First-principles data

* P6/mmm SrPd5(10-10) on Cmcm Al2TiO5(011): r2SCAN+rVV10 with HSE06 band edges (remark: this method failed a lab check: a barrier's change between two metals on one substrate) Schottky barrier to the conduction band 0.488 eV, Schottky barrier to the valence band 4.23 eV
* NbAs (101) (I41md)/BPO4 (100) (I-4) interface: r2SCAN+rVV10 with HSE06 band edges (remark: this method failed a lab check: a barrier's change between two metals on one substrate) Schottky barrier to the conduction band 3.13 eV, Schottky barrier to the valence band 6.50 eV
* PrCd (100) (Pm-3m)/K2MgH4 (001) (I4/mmm) interface, lattice match 2: r2SCAN+rVV10 with HSE06 band edges (remark: this method failed a lab check: a barrier's change between two metals on one substrate; 4f levels left out) Schottky barrier to the conduction band 1.09 eV, Schottky barrier to the valence band 3.51 eV
* TiAl (110) (P4/mmm)/Ca3PN (110) (Pm-3m) interface: r2SCAN+rVV10 with HSE06 band edges (remark: this method failed a lab check: a barrier's change between two metals on one substrate) Schottky barrier to the conduction band 1.59 eV, Schottky barrier to the valence band 0.0323 eV
* Ru contact to AlAs (001): r2SCAN with HSE06 band edges (remark: this method failed a lab check: a barrier's change between two contacts on one III–V crystal; this method failed a lab check: a barrier's change between two nitrides or other such compounds on Si or Ge) Schottky barrier to the conduction band 0.732 eV, Schottky barrier to the valence band 1.26 eV
* P63/mcm Hf5Ge3(0001) on Fm-3m Be2C(111): r2SCAN+rVV10 with HSE06 band edges (remark: this method failed a lab check: a barrier's change between two metals on one substrate) Schottky barrier to the conduction band 1.01 eV, Schottky barrier to the valence band 0.898 eV
* GeS monolayer/Ta (100): r2SCAN+rVV10 with HSE06 band edges (remark: the sheet didn't stay whole; this method failed a lab check: a barrier's change between two contacts, against spectra) Schottky barrier to the conduction band 0.823 eV, Schottky barrier to the valence band 1.58 eV
* Au (111) (Fm-3m)/CaMg2N2 (0001) (P-3m1) interface: r2SCAN+rVV10 with HSE06 band edges (remark: this method failed a lab check: a barrier's change between two metals on one substrate) Schottky barrier to the conduction band 2.74 eV, Schottky barrier to the valence band 0.568 eV
* TiTe2 (0001) (P-3m1)/Ca2SiO4 (100) (Pnma) interface: r2SCAN+rVV10 with HSE06 band edges (remark: this method failed a lab check: a barrier's change between two metals on one substrate) Schottky barrier to the conduction band 4.85 eV, Schottky barrier to the valence band 1.08 eV
* Cu (001)/fluorite-type BaF2 (111) interface: r2SCAN+rVV10 with HSE06 band edges Schottky barrier to the conduction band 3.22 eV
* AlTi4N3 (0001) (P63/mmc)/GdGaO3 (110) (Pnma) interface: r2SCAN+rVV10 with HSE06 band edges (remark: this method failed a lab check: a barrier's change between two metals on one substrate; 4f levels left out) Schottky barrier to the conduction band 2.07 eV, Schottky barrier to the valence band 3.75 eV
* Ag (100) (Fm-3m)/Li3Sb (100) (Fm-3m) interface: r2SCAN+rVV10 with HSE06 band edges (remark: this method failed a lab check: a barrier's change between two metals on one substrate) Schottky barrier to the conduction band 0.962 eV, Schottky barrier to the valence band 0.0665 eV
* SrNbO3 (010) (Pnma)/PbZrO3 (001) (Pbam) interface: r2SCAN+rVV10 with HSE06 band edges (remark: this method failed a lab check: a barrier's change between two metals on one substrate) Schottky barrier to the conduction band -0.219 eV, Schottky barrier to the valence band 3.75 eV
* Lu3Si5 contact to Si (110): r2SCAN with HSE06 band edges Schottky barrier to the conduction band 0.750 eV, Schottky barrier to the valence band 0.369 eV
* LaRh (010) (Cmcm)/HoAuSn (110) (F-43m) interface: r2SCAN+rVV10 with HSE06 band edges (remark: this method failed a lab check: a barrier's change between two metals on one substrate; 4f levels left out) Schottky barrier to the conduction band 0.119 eV, Schottky barrier to the valence band -0.0785 eV
* TiRu (110) (Pm-3m)/MoTe2 (0001) (P63/mmc) interface: r2SCAN+rVV10 with HSE06 band edges (remark: this method failed a lab check: a barrier's change between two metals on one substrate) Schottky barrier to the conduction band 0.310 eV, Schottky barrier to the valence band 0.899 eV